Compound  Case  Theory  Remark  Result
(101) surface of α-cristobalite SiO2 with 4.9 Q³ silanols per nm²  reaction O-Sn(iPr)(NMe2)2* + NH3 → O-Sn(iPr)(NH2)(NMe2)* + HNMe2 (co-reactant's ligand exchange; following O-H* + Sn(iPr)(NMe2)3 → O-Sn(iPr)(NMe2)2* + HNMe2; the grafted Sn is bonded to one O of the surface), periodic cell with a 1.63 nm² cross section  r2SCAN+rVV10  -  highest occupied level of the slab (before the step, relative to vacuum) -5.44 eV; lowest unoccupied level of the slab (before the step, relative to vacuum) -1.37 eV; highest occupied level of the slab (after the step, with any gaseous product gone, relative to vacuum) -4.95 eV; lowest unoccupied level of the slab (after the step, with any gaseous product gone, relative to vacuum) -1.27 eV
Si(100)-(2×1), with one Cl on each dimer atom  etch step (*Ge)2(*GeCl)SiCl + Cl2(g) → (*Ge)(*GeCl)SiCl2 + *GeCl (Cl2 breaking the Si-Ge back bond; Ge in place of three of the site's Si neighbours), 1.18 nm² cell  r2SCAN+rVV10  its k-points omit Γ, so the gap may be too wide  highest occupied level of the slab (before the step, relative to vacuum) -6.22 eV; lowest unoccupied level of the slab (before the step, relative to vacuum) -4.70 eV; highest occupied level of the slab (after the step, with any gaseous product gone, relative to vacuum) -6.26 eV; lowest unoccupied level of the slab (after the step, with any gaseous product gone, relative to vacuum) -4.68 eV
H/Si0.5Ge0.5(100)-(2×1) at a coverage of one H on each dimer atom  etch step (*GeH)(*Si)2SiH + Cl2(g) → (*Si)2SiHCl + *GeHCl (Cl2 breaking the Si-Ge dimer bond), reactant geometry at Si: r(Si–H) = 1.49, r(Si–Si) = 2.35 and 2.36, r(Si–Ge) = 2.46 Å, scissile bond 2.46 Å, A_cell = 1.22 nm²  r2SCAN+rVV10  its k-points omit Γ, so the gap may be too wide; one random arrangement of the alloy  highest occupied level of the slab (before the step, relative to vacuum) -5.06 eV; lowest unoccupied level of the slab (before the step, relative to vacuum) -3.38 eV
β-Si3N4(0001) with 6.0 NH2 and 6.0 NH per nm²  reaction N-GaEt2* + N2H4 → N-GaEt(NHNH2)* + C2H6 (co-reactant's ligand exchange; following N-H* + GaEt3 → N-GaEt2* + C2H6; the grafted Ga is bonded to one N and one NH2 of the surface), 1.50 nm² cell  r2SCAN+rVV10  -  highest occupied level of the slab (before the step, relative to vacuum) -4.59 eV; lowest unoccupied level of the slab (before the step, relative to vacuum) -0.75 eV; highest occupied level of the slab (after the step, with any gaseous product gone, relative to vacuum) -4.24 eV; lowest unoccupied level of the slab (after the step, with any gaseous product gone, relative to vacuum) -0.72 eV